First-principles data

| Formula | Case | Method | Remark | Initial-state Ga 1s binding-energy shift (relative to its element's mean in the defect-free film) [eV] | Initial-state Ga 1s binding-energy shift (relative to the same atom without the defect) [eV] |
|---|---|---|---|---|---|
| low-density a-InGaZnO4 (ρ = 5.24 g/cm³) | Ga atom (bonded to 4 O; 3.29 Å from the defect) at an O vacancy (charge 0; the missing O was bonded to 2 Ga and 1 Zn; nearest metals Ga at 1.4 Å, Ga at 1.6 Å, Zn at 2.2 Å, Ga at 3.3 Å and In at 3.3 Å) | r2SCAN | not checked against measurements; a learned potential made the glass; with the core hole its sign may differ | 0.10 | -0.08 |